DFT results

ordered MnS0.5Se0.5 [P3m1]
functional: rSCAN
remark: not the ground state
largest spin moment on one atom: 4.395 μB

ordered Sn0.75Ge0.25O2 [Cmmm]
functional: MACE-MPA-0+D3(BJ) (machine-learned potential)
volume: 11.6 Å³ per atom

WTaCSi [R3m]
functional: r2SCAN meta-GGA
volume: 13.5 Å³ per atom

SrMnSbF [P4/nmm], -3% uniaxial strain along [001]
functional: DFT (PBEsol)
lattice constant a: 4.251 Å
lattice constant c: 9.086 Å
density: 5.729 g/cm³
mean distance to the nearest neighbour: 2.568 Å
shortest distance from Mn to its first shell of neighbours: 2.650 Å
longest distance from Mn to its first shell of neighbours: 3.006 Å